Calculated properties

PBEsol predicts that the neutral In_i defect in rock-salt InTe (32-atom cell) has a density of states within about 0.4 eV of the Fermi level of 0.443 states/eV per atom.
PBE gives Ni substituting for Si in tetragonal WSi2 [I4/mmm] (under -3.6% of biaxial strain in the (001) plane, 25% Ni) a density of states within about 0.4 eV of the Fermi level of 0.790 states/eV per atom.
PBEsol predicts that a neutral O vacancy (site 2 of 6) in WReO6 [Cmmm] (24-atom cell) has a density of states within about 0.4 eV of the Fermi level of 0.327 states/eV per atom.
r²SCAN+D3(BJ) gives Sb substituting for S in HfTaSSe3 [Cm] (16.7% Sb) a density of states within about 0.4 eV of the Fermi level of 0.325 states/eV per atom.